Computed values

## SnSc6Si2 (space group Immm, no. 71)
r2SCAN meta-GGA results
Fermi-level DOS projected onto Sc 3d orbitals (per eV per Sc atom): 0.80
Fermi-level DOS projected onto Sn 5s orbitals (per eV per Sn atom): 0.010
Fermi-level DOS projected onto Sn 5p orbitals (per eV per Sn atom): 0.12
Fermi-level DOS projected onto Si 3p orbitals (per eV per Si atom): 0.12

## Rb3AgMn2Br9 (space group P-3m1)
r2SCAN+U+rVV10 results
Fermi-level DOS projected onto Ag 4d orbitals (per eV per Ag atom): 0.33
Fermi-level DOS projected onto Mn 3d orbitals (per eV per Mn atom): 0.12
Fermi-level DOS projected onto Br 4p orbitals (per eV per Br atom): 0.14

## MgAgAuIn (space group F-43m)
r2SCAN meta-GGA results
Fermi-level DOS projected onto Ag 4d orbitals (per eV per Ag atom): 0.031
Fermi-level DOS projected onto Au 5d orbitals (per eV per Au atom): 0.054
Fermi-level DOS projected onto In 5s orbitals (per eV per In atom): 0.071
Fermi-level DOS projected onto In 5p orbitals (per eV per In atom): 0.41

## Pt2LuB (space group P6222, no. 180)
r2SCAN meta-GGA results
Fermi-level DOS projected onto Lu 5d orbitals (per eV per Lu atom): 0.38
Fermi-level DOS projected onto Lu 4f orbitals (per eV per Lu atom): 0.00
Fermi-level DOS projected onto Pt 5d orbitals (per eV per Pt atom): 0.075
Fermi-level DOS projected onto B 2p orbitals (per eV per B atom): 0.10